Computed values

Q: What does DFT (PBEsol) give for cubic perovskite barium ruthenate (+2% axial strain along [111] at fixed cross-section)?
A: The computed band gap is 0.00 eV.

Q: What does r2SCAN+rVV10 give for Ta2Re2SeTe7 in P3m1?
A: The computed band gap is 0.00 eV.